Hf4PtSe6Te4 in #156, neutral platinum-on-selenium antisite (Pt_Se) (site 4 of 6), 45-atom cell, from the pure elements
functional: rev-vdW-DF2
remark: doubtful: it includes the strain energy of another functional's geometry
formation energy: 1.85 eV

Mg2HfPb in #123
functional: HSE06
theoretical band gap: 0.00 eV

Mg3Ge2 in P43212, (101) surface, 9.9 Å film
functional: r²SCAN
mean distance to the nearest neighbour: 2.670 Å
distance between the film's outermost nuclei: 8.564 Å
shortest distance between two atoms: 2.506 Å

perovskite LaZrNO2, neutral nitrogen interstitial (N_i), 40-atom cell, from the pure elements
functional: r²SCAN
formation energy: 1.38 eV